First-principles data

According to DFT-r2SCAN, amorphous Fe75Ta16W9 (remark: a learned potential made the glass; this method failed its lab check) has a vibrational thermal conductivity at 300 K of 0.59 W/(m K).